Rh2 Sn1 Y1 (P4/mmm)
functional: DFT (r2SCAN)
field gradient Vzz (Y): 1.11 ×10²¹ V/m²
field gradient's asymmetry (Y): 0.00
field gradient Vzz (Rh): 3.98 ×10²¹ V/m²
field gradient's asymmetry (Rh): 0.56
field gradient Vzz (Sn): 9.56 ×10²¹ V/m²
field gradient's asymmetry (Sn): 0.00

Cu2Ag4Au5 (Pbam)
functional: DFT (r2SCAN)
field gradient Vzz (Cu): 1.31 ×10²¹ V/m²
field gradient's asymmetry (Cu): 0.61
quadrupole coupling size (Cu): 6.98 MHz
highest NQR line (Cu): 3.70 MHz

La2Mg16In (R3m)
functional: DFT (r2SCAN)
field gradient Vzz (In): -6.80 ×10²¹ V/m²
field gradient's asymmetry (In): 0.00
quadrupole coupling size (In): 127 MHz
highest NQR line (In): 21.2 MHz

Cs1 Ge1 Te5 Tl1 (I4/mcm)
functional: r2SCAN+rVV10
field gradient Vzz (Cs): 0.76 ×10²¹ V/m²
field gradient's asymmetry (Cs): 0.00
quadrupole coupling size (Cs): 0.063 MHz
highest NQR line (Cs): 0.014 MHz
field gradient Vzz (Tl): 6.95 ×10²¹ V/m²
field gradient's asymmetry (Tl): 0.00

Cl1 P3 Zn2 (C2/c)
functional: DFT (r2SCAN)
field gradient Vzz (Zn): 6.74 ×10²¹ V/m²
field gradient's asymmetry (Zn): 0.91
quadrupole coupling size (Zn): 19.9 MHz
highest NQR line (Zn): 5.34 MHz
field gradient Vzz (Cl): -8.46 ×10²¹ V/m²
field gradient's asymmetry (Cl): 0.21

H2 P1 S1 U2 (P-3m1)
functional: DFT (r2SCAN)
field gradient Vzz (S): 0.60 ×10²¹ V/m²
field gradient's asymmetry (S): 0.00
quadrupole coupling size (S): 1.00 MHz
highest NQR line (S): 0.502 MHz

F5 K4 Tl1 (Immm)
functional: DFT (r2SCAN)
field gradient Vzz (Tl): -3.77 ×10²¹ V/m²
field gradient's asymmetry (Tl): 0.49

Al2 Co3 Sc1 (P-3m1)
functional: DFT (r2SCAN)
field gradient Vzz (Sc): 0.41 ×10²¹ V/m²
field gradient's asymmetry (Sc): 0.85
quadrupole coupling size (Sc): 2.19 MHz
highest NQR line (Sc): 0.434 MHz